rutile TiO2 with 1 In for Ti and 1 F for O in 16 formula units, lowest arrangement found, stress-free, space group Cm by r2SCAN+rVV10 (remark: not checked against measurements) => effective coordination number (ECN) of indium 6, maximum In displacement from the ideal position 0.10 angstrom, maximum O displacement from the ideal position 0.22 angstrom, maximum F displacement from the ideal position 0.13 angstrom
SiH2(NEt2)2 adsorbed on α-cristobalite SiO2(101) with 4.9 F per nm², molecular adsorbate, areal density 0.61 nm⁻² by r2SCAN+rVV10 => closest nonbonded contact between adsorbate H and surface Si 2.97 angstrom
gaseous Mg(OH)(hfac), name: (hexafluoroacetylacetonato)(hydroxo)magnesium by binary-encounter-Bethe (BEB) theory on Hartree-Fock orbitals with an ωB97M-V threshold (remark: not checked against measurements) => E(σ_max) for electron-impact ionization 108 eV
Cl on O's site in amorphous In-Zn oxide (In:Zn = 2:1), at an O site originally bonded to Zn at 1.87 Å, In at 2.04 Å, Zn at 2.05 Å by HSE06 (relaxed in HSE06) (remark: a learned potential made the glass; not checked against measurements; one site in one model; includes a lasting rearrangement of the glass) => energy change on filling the oxygen vacancy from ½Cl₂ (charge 0 before and +1 after, Fermi level at the conduction band edge, negative if favourable) -2.37 eV, energy change on filling the oxygen vacancy from ½Cl₂ (charge +2 before and +1 after, Fermi level at the conduction band edge, negative if favourable) -3.27 eV
bare (0001)-oriented slab of hexagonal La₂O₃, O atom (bonded to H and C, and to La of the surface; donating an H bond to O) of intact adsorbed MeOH, adsorbed at an areal density of 0.83/nm² by HSE06 ΔSCF on r2SCAN+rVV10 geometries (remark: its lab check passed, but had no case like this; at best metastable, as a reacted form is lower; a little less sure, as it converged slowly) => O 1s binding energy (referenced to the vacuum level of the adsorbate-free surface, calibrated to one measured line) 537.08 eV
H interstitial near the interface of SiO₂ and Si₀.₅Ge₀.₅(001) strained to Si, on the a-SiO₂ side, 1.1 Å from interface 2, bonds: 1 O at charge +1, 1 Si at charge -1 by TASK (remark: one site in one model; its rebonding leaves an atom further out short of a bond; the same calculation in HSE06 missed its lab check) => thermodynamic charge-state transition energy (0/-1) from the valence band top of Si₀.₅Ge₀.₅ 0.14 eV
zinc-blende GaAs [F-43m], Tiᵢ, charge +1, spin 3/2, about Td symmetry, nucleus: Ga with 4 As at 2.45 to 2.46 Å, 4.71 Å from the atom with the most spin, mean of 12 alike by DD-PBE0 on HSE06 geometries => spin density integrated over the atom's Voronoi cell 0.008 electrons
amorphous Ga-Zn oxide (Ga:Zn = 1:1), O atom (bonded to 2 Ga and 1 Zn; 3.02 Å from the defect) (the higher in shift of 2 such) at an O vacancy holding two H (charge 0; as two H on metals; the missing O was bonded to 2 Ga and 1 Zn; nearest metals Ga at 1.8 Å, Ga at 2.1 Å, Zn at 2.1 Å, Ga at 3.5 Å and Zn at 3.7 Å) by r2SCAN meta-GGA (remark: not checked against measurements; a learned potential made the glass; with the core hole its sign may differ) => initial-state contribution to the O 1s binding energy shift from the average over O atoms in the defect-free film 0.25 eV, ΔE_B(O 1s, initial state) with respect to the same site in the defect-free cell 0.07 eV
Ti(N(CH₃)₂)2Cl₂ adsorbed on the mixed Si/Ti-terminated (0001) surface of Ti₅Si₃ by RPBE//rev-vdW-DF2 (remark: the same calculation in rev-vdW-DF2 missed its lab check on binding energies) => ΔG of adsorption at 200 °C and a pressure of 10 Pa, harmonic adsorbate model 0.52 eV, ΔG of adsorption at 300 °C and a pressure of 10 Pa, harmonic adsorbate model 0.86 eV, ΔG of adsorption at 400 °C and a pressure of 10 Pa, harmonic adsorbate model 1.20 eV
Cu [Fm-3m], ordered substitutional alloy with P occupying 1/16 of the Cu sites, neutral Cu₁₅P cell of space group Im-3m, uniaxial tension along [110], other stress components relaxed by r2SCAN meta-GGA => volumetric strain at a tensile strain of 10% 1.4 %
CoSi2 [Fm-3m], Sc on Si's site, rich limits set by the pure elements or spontaneous vacancies, ignoring other compounds by optB86b-vdW on r2SCAN geometries (remark: not checked against measurements) => dissolution energy of Sc from bulk Sc (Co-rich) -0.32 eV, dissolution energy of Sc from bulk Sc (Si-rich) 0.35 eV
ZrHfO₄ [Pc], v(O)-Sr(Hf) complex, polar orthorhombic polymorph, (001) planes occupied alternately by hafnium and zirconium, defect of net charge 0 at the oxygen position 2.04 to 2.13 Å from 2 Hf and 2.17 Å from 1 Zr by r2SCAN meta-GGA => Bader charge of one Zr atom 3.0 Å from the defect center 2.61 e, Bader charge of one O atom 3.0 Å from the defect center -1.32 e, mean Bader charge per atom for 2 O atoms lying 3.1 Å from the defect center -1.35 e, Bader charge of one O atom 3.3 Å from the defect center -1.35 e, mean Bader charge per atom for 2 O atoms lying 3.4 Å from the defect center -1.33 e, Bader charge of one O atom 3.7 Å from the defect center -1.36 e